DFT results

When AlB2-type NbB2 in P6/mmm (+1.2% shear strain between [11-20] and [0001]) is calculated with PBEsol, the wavenumber of the lowest-lying optical phonon at the Brillouin zone centre (negative if imaginary) is 431.5 cm-1.
When Sn7Si in R3m, rhombohedral (+1.5% biaxial strain in the (11-20) plane, other dimensions held) is calculated with r2SCAN, the wavenumber of the lowest-lying optical phonon at the Brillouin zone centre (negative if imaginary) is 32.09 cm-1.
We ran PBEsol on manganese hexafluorozirconate in Fm-3m, cubic (on the lattice of MnTiF6) and found that its wavenumber of the lowest-lying optical phonon at the Brillouin zone centre (negative if imaginary) is -127.1 cm-1.
When Al3N2P in P31m is calculated with PBEsol, the wavenumber of the lowest-lying optical phonon at the Brillouin zone centre (negative if imaginary) is 164.9 cm-1, the orientationally averaged electronic relative permittivity εr,∞ is 6.611, the mean phonon thermal conductivity κph at a temperature of 300 K is 36.20 W/m·K, the κ_lat ⊥ c at 300 K is 35.09 W/m·K, the c-axis κ_lat at 300 K is 38.41 W/m·K and the orientation-averaged phonon thermal conductivity at 300 K for isotopically pure material is 36.21 W/m·K.
When chalcopyrite cadmium germanium diarsenide (+3.6% shear strain between [001] and [110]) is calculated with LDA, the wavenumber of the lowest-lying optical phonon at the Brillouin zone centre (negative if imaginary) is 43.95 cm-1.
When TiNbZn2 in P4/mmm is calculated with PET-OMAD-S (machine-learned potential), the wavenumber of the lowest-lying optical phonon at the Brillouin zone centre (negative if imaginary) is 150.3 cm-1.
We ran PET-OMat-S (machine-learned potential) on V2PdC in R3m, rhombohedral and found that its wavenumber of the lowest-lying optical phonon at the Brillouin zone centre (negative if imaginary) is 100.6 cm-1.
We ran PBEsol on BaScLiSSe2 in Cmcm, orthorhombic (-1% biaxial strain in the (100) plane) and found that its wavenumber of the lowest-lying optical phonon at the Brillouin zone centre (negative if imaginary) is 68.50 cm-1, its orientationally averaged electronic relative permittivity εr,∞ is 7.415 and its isotropically averaged refractive index n(λ → ∞) is 2.723.
We ran PET-OMAD-S+D3(BJ) (machine-learned potential) on H3BOF4 in P-1, triclinic (at 6 GPa) and found that its wavenumber of the lowest-lying optical phonon at the Brillouin zone centre (negative if imaginary) is 113.6 cm-1.
We ran HSE06+D3(BJ) on Bi3SbS4Br4 in P1, triclinic (+2.4% biaxial strain in the (100) plane) and found that its wavenumber of the lowest-lying optical phonon at the Brillouin zone centre (negative if imaginary) is 34.05 cm-1.
When blue gold (AuIn2) (+1.5% uniaxial strain along [110], other dimensions held) is calculated with PBEsol, the wavenumber of the lowest-lying optical phonon at the Brillouin zone centre (negative if imaginary) is 111.3 cm-1.
When Pb2SnS2Te in P-3m1, trigonal is calculated with PBEsol, the wavenumber of the lowest-lying optical phonon at the Brillouin zone centre (negative if imaginary) is 25.64 cm-1.
When SrMgSb in I4/mmm (at 8 GPa) is calculated with r2SCAN, the wavenumber of the lowest-lying optical phonon at the Brillouin zone centre (negative if imaginary) is 72.87 cm-1.
We ran HSE06 on CaAg3Zn2 in Cmmm, orthorhombic and found that its wavenumber of the lowest-lying optical phonon at the Brillouin zone centre (negative if imaginary) is 58.86 cm-1.
We ran PET-OMat-S (machine-learned potential) on NbFePtPd in I-4m2, tetragonal and found that its wavenumber of the lowest-lying optical phonon at the Brillouin zone centre (negative if imaginary) is 134.5 cm-1.
When Pd5Pt in Cmmm, orthorhombic is calculated with r2SCAN, the wavenumber of the lowest-lying optical phonon at the Brillouin zone centre (negative if imaginary) is 115.2 cm-1.